Computed values

We ran PBEsol+DMFT on a film, in (100) orientation, of Co3PtNi2 (about 11 Å thick (on the ordered crystal's own axes), with Cu for the outermost Ni) and found that its largest lasting moment of a d shell in the paramagnet is 1.552 μB, its largest instantaneous moment of a d shell is 1.870 μB and its mass enhancement of the quasiparticles is 2.917.
When a V5W2Cr(100) slab in I4/mmm, No. 139 (10.6 Å film) is calculated with DFT (PBEsol), the density of states within about 0.2 eV of the Fermi level is 1.093 states/eV per atom.
When CoCu3In6 in P3m1, No. 156 is calculated with DFT (PBEsol), the density of states within about 0.4 eV of the Fermi level is 0.316 states/eV per atom.
When a Cd2Hg3S2Te3(11-20) slab in R3m, No. 160 (4.4 Å film) is calculated with SCAN+rVV10, the ionization energy is 5.4 eV.
We ran r2SCAN+D3(BJ)-ATM on Li_i^{0} in RbHg2F5 in Immm, No. 71 (32-atom cell) and found that its calculated widest gap near the Fermi level is 1.851 eV and its calculated gap between filled and empty levels is 0.000 eV.
We ran r2SCAN meta-GGA on Pt_Ni in Ba3Ni2O6 in I4/mmm, No. 139 (1 in 8) (remark: doubtful: the run may have ended in a false, metastable or unconverged electronic or spin state) and found that its density of states within about 0.4 eV of the Fermi level is 0.542 states/eV per atom, its spin polarisation near the Fermi level is 15.03 %, its net spin moment of the cell is 7.48 μB and its largest spin moment on one atom is 1.226 μB.
We ran r2SCAN meta-GGA on Vac_V^{0} (next to 4 Mo and 4 V) in V3Mo in Fm-3m, No. 225 (32-atom cell, V-rich) and found that its defect formation energy is 2.9 eV.
When Na2CuCaYS4 in P-42m, No. 111 is calculated with DFT (PBEsol), the volume is 25 Å³/atom.
When Zn_Cu in Hf4CuGaC2 in P-6m2, No. 187 (1 in 4) is calculated with MS0, the density of states within about 0.4 eV of the Fermi level is 0.470 states/eV per atom.
When F_O (site 3 of 12) in Sr3LaTa2Fe2O12 in P1, No. 1 (4.17% F) is calculated with HSE06 hybrid DFT, the density of states within about 0.4 eV of the Fermi level is 0.003 states/eV per atom, the net spin moment of the cell is 17 μB and the largest spin moment on one atom is 4.183 μB.
When a film, in (100) orientation, of SrAu4ZnIn (about 7 Å thick, with Ag for the outermost Au) is calculated with GAM, the work function is 3.9 eV.
We ran PET-OMat-S (machine-learned potential) on As_Se (2-fold site) in PtTeSe4 in C2/m, No. 12 (1 in 24) (remark: doubtful: it includes the strain energy of another functional's geometry) and found that its substitution energy is 0.1 eV.